Calculated properties

Sb4Se4I3Cl in Cm | r2SCAN+D3(BJ) | average distance d_avg from Cl to the 3 nearest atoms 2.884 Å | average distance d_avg from I to the 3 nearest atoms 3.171 Å
HfSc2Te4 in Cmmm, biaxial ε_∥ = -1%, (001) plane | SevenNet-0 (machine-learned potential) (remark: without LO-TO splitting) | highest optical phonon frequency at Γ 221 1/cm